At the r2SCAN level, an In atom (bonded to 7 O; to 6 O without the defect; 3.65 Å from the defect) at interstitial H (charge -1; as a hydroxyl; nearest metals In at 2.6 Å, In at 2.6 Å, In at 2.8 Å, In at 2.9 Å and In at 3.3 Å) in amorphous indium gallium oxide with an atomic In:Ga ratio of 2:1 (remark: such values missed their lab check, which had only other elements; a learned potential made the glass; metals trap two of the electrons, and in HSE06 such forms are almost never as stable as charge +1) shows a C_Q (e²qQ/h) of ¹¹⁵In of -224 MHz and a quadrupolar asymmetry parameter ηQ of 0.89.